First-principles data

At the HSE06 ΔSCF on r²SCAN+rVV10 geometries level, an O atom (in a molecule with no bond to the surface; bonded to C and Hf; accepting an H bond from O) of intact adsorbed Hf(MeCp)2Me(OMe) on low-cristobalite SiO2 (101) facet terminated by single silanols at 4.9/nm² (adsorbed at a surface density of 0.61 × 10¹⁴ per cm²) (remark: not checked against measurements) shows a core-level O 1s binding-energy shift (relative to O bonded to C and Hf in gaseous Hf(MeCp)2Me(OMe)) of 0.40 eV.

According to r²SCAN on HSE06 geometries, a defect pair of a zinc substitutional and a zinc substitutional in diamond cubic elemental silicon (Fd-3m) (charge 0, spin 1, about D3d symmetry, nucleus: Zn with 3 Si at 2.38 Å and 1 Zn at 2.80 Å, part of the defect, 2.38 Å from the atom with the most spin, mean of 2 alike) (remark: the ground state is unsure; probably depends on the cell's size; the isotropic part lacks core polarization) has an isotropic ⁶⁷Zn hyperfine coupling a of -10.9 MHz and an axial ⁶⁷Zn hyperfine coupling b (A∥ = a + 2b) of -2.78 MHz.

According to optB88-vdW//rev-vdW-DF2, the reaction Ru(tmm)(CO)3* → Ru(tmm)(CO)2* + CO* on Ru(10-15) (tmm: trimethylenemethane) (remark: the same calculation in rev-vdW-DF2 missed its lab check; an earlier saddle may be higher; it probably has a faster way to split; the saddle is mainly another motion than the bond's breaking) has an activation barrier from the adsorbed reactant of 0.16 eV and an energy of the transition state relative to the gas-phase reactant of -4.43 eV.

At the HISS level, a substitutional manganese impurity at the gallium site in zinc-blende gallium monoarsenide (F-43m) (spin state with total moment 4 μB for defect charge 0 and 5 μB for defect charge -1) (remark: depends on the cell's size; from an extrapolated curve; such barriers missed their lab check, and real ones can be far lower) shows a classical capture barrier from the configuration-coordinate curves (hole capture at charge -1) of 0.04 eV.

According to ωB97M-V//r²SCAN+rVV10, the reaction GeH4(g) + Cl* → H* + GeH3Cl(g) (exchange with a surface group; the two bonds swap partners) at a surface Sn atom next to Ge on Cl-terminated Ge(001)-(2×1) (in-plane supercell area 2.56 nm²) (remark: not checked against measurements) has an adsorption energy before reaction (negative if bound) of -0.24 eV, a reaction energy (from the separated reactants to the separated products) of 0.12 eV, a reaction energy (from the separated reactants to the adsorbed products, before desorption) of -0.23 eV and a desorption energy of the gaseous product of 0.34 eV.

According to DD-PBE0 on r²SCAN geometries, an extra Cu atom in amorphous Hf2Si2O5N2 (charge 0, mean over cells' lowest sites) (remark: not checked against measurements; a learned potential made the glass; charge or spin leaves the guest in some cells) has a solution energy (against a free Cu atom) of -1.14 eV.

According to ωB97M-V//ωB97X-D3(BJ), the gas-phase dissociative electron attachment e⁻ + SiH3(SMe) → SiH2(SMe) + H⁻ (remark: not checked against measurements) has a thermochemical threshold energy at 0 K of 3.06 eV.

At the PBEsol on r²SCAN+rVV10 geometries level, the 4-cation-layer free-standing (100) slab of NaCl-type ZnO (Fm-3m) (before adsorption) (remark: not checked against measurements) shows a surface energy (mean of both faces) of 0.74 J/m², an energy relative to the bulk wurtzite (P63mc) phase of 435.9 meV per cation, an energy of the crystal that it was cut from relative to the bulk wurtzite (P63mc) phase of 226.5 meV per cation and a magnitude of the difference between its faces' vacuum levels of 0.00 eV.

According to LAK on r²SCAN geometries, an O atom (bonded to 1 In and 2 Zn; to 2 In and 1 Zn without the defect; 2.63 Å from the defect) at an O vacancy holding one H (charge +1; as H on metal; the missing O was bonded to 1 In, 1 Ga and 1 Zn; nearest metals In at 2.1 Å, Zn at 2.4 Å, Ga at 3.3 Å, In at 3.5 Å and Zn at 3.7 Å) in amorphous InGaZnO4 of low density (5.24 g/cm³) (remark: such values missed their lab check; a learned potential made the glass; includes a lasting rearrangement of the glass; the sign means little, as η is near 1) has a quadrupole coupling C_Q of ¹⁷O of -3.96 MHz.

According to HSE06+rVV10 on r²SCAN+rVV10 geometries, one Cs atom on free-standing monolayer 1H-MoS2 with two S vacancies, one in each face and as close as they can be (where it lands, in a periodic sheet of 79 atoms) has a highest filled level relative to the vacuum (on the atom's side) of -4.79 eV and a lowest empty level relative to the vacuum (on the atom's side) of -3.59 eV.

At the LDA level, the P21/c phase of Hf0.5Zr0.5O2 (coherent with the (101) plane of the polar phase at +3% biaxial strain, in its own most stable orientation, one SQS supercell (Hf16Zr16O64)) (remark: not checked against measurements) shows a mean static permittivity (at fixed strain) of 18.7, a static permittivity normal to the film (at fixed strain, with its long axis at about 45° to the film's normal, its twofold axis in the film's plane and the normal within its obtuse angle) of 19.9, a mean optical permittivity of 5.27, a lowest principal static permittivity (at fixed strain) of 15.8, a middle principal static permittivity (at fixed strain) of 19.0 and a highest principal static permittivity (at fixed strain) of 21.2.

According to ωB97M-V/C-PCM//B3LYP-D4, the aqueous reaction SiF3-NH2 + HF + H3O⁺ (Si–N cleavage, silicon nitride cluster model) (3 additional explicit water molecules, 1 M preassociated etchant, associative pathway) (remark: this method missed its lab check) has a Gibbs energy of the reactant complex relative to the separated reactants (25 °C) of 37.2 kJ/mol, a Gibbs energy of the first transition state relative to the separated reactants (Si-F forms and 2 H transfers, 25 °C) of 45.9 kJ/mol, a Gibbs energy of the first intermediate relative to the separated reactants (adduct, 25 °C) of -53.5 kJ/mol, a Gibbs energy of the second transition state relative to the separated reactants (Si-O forms, 25 °C) of -50.7 kJ/mol, a Gibbs energy of the second intermediate relative to the separated reactants (adduct, 25 °C) of -63.1 kJ/mol and a Gibbs energy of the third transition state relative to the separated reactants (Si-N breaks and 2 H transfers, 25 °C) of 9.1 kJ/mol.

According to PBEsol on HSE06 geometries, a substitutional tungsten impurity at the silicon site in 4H-carborundum (4H polytype, charge 0, spin 1, on the quasi-cubic site of Si, about C3v symmetry, nucleus: W with 4 C at 2.02 to 2.07 Å, part of the defect and with the most spin) (remark: transition-metal guests' couplings missed their lab check; the orbital term is left out, and may be large; the isotropic part lacks core polarization) has an axial ¹⁸³W hyperfine coupling b (A∥ = a + 2b) of 4.21 MHz.

At the a collision-limit estimate on CCSD(T)//PBE0-D3(BJ) level, the gas-phase reaction MgCp(OMe) → MgCp + OMe (remark: not checked against measurements) shows a log10 of an upper bound on the high-pressure rate constant in s⁻¹ (200 °C) of -26.1, a log10 of an upper bound on the high-pressure rate constant in s⁻¹ (300 °C) of -18.3 and a log10 of an upper bound on the high-pressure rate constant in s⁻¹ (400 °C) of -12.9.

According to r²SCAN with HSE06 band edges, Na on Hf's site in HfO2 (P42/nmc) (remark: the host's gap may be too narrow; the carriers probably lie mostly on the host's atoms) has a transition level above valence band (-1/-3) of 1.47 eV and a transition level below conduction band (-1/-3) of 4.90 eV.

At the harmonic transition-state theory on rev-vdW-DF2 level, the reaction Cl2* → 2 Cl* on Si-terminated C49-TiSi2(021) (axes a < c < b) (remark: this method missed its lab check on barriers; no saddle, as the path falls straight to the products; a reactant or product has no intact minimum) shows a log10 of the backward rate constant in s⁻¹ (300 °C, per site at unit coverages) of -19.8.